Computed values

r2SCAN gives Ta3Mo2CrN6 (C2/m) (-2.25% biaxial strain in the (001) plane) a density of states within about 0.4 eV of the Fermi energy of 0.336 states/eV per atom.
PBEsol gives monoclinic Pd3As2Se2 (No. 12) (sheared by +3.6% between the [010] and [001] axes) a mean NN distance of 2.488 angstrom, a d_min(Pd–first shell) of 2.465 angstrom and a distance from Pd to its farthest first-shell neighbor of 3.182 angstrom.
PBE predicts that an atomically thin sheet of WMo3Se8 has an electron affinity (EA) of 5.06 eV.
PBEsol gives orthorhombic NiCoFe2 (No. 47) (biaxially strained by +2% in the (100) plane) a density of states within about 0.2 eV of the Fermi energy of 1.035 states/eV per atom, a ⟨v_F⟩ of 2.923 10⁵ m/s, a spin polarisation of the electronic states near the Fermi level of -53.34 %, a maximum local spin moment of 2.538 Bohr magnetons, an energy difference ΔE with respect to the unstrained lattice of 9.838 meV per atom and an average in-plane stress (tensile positive) of 7.135 GPa.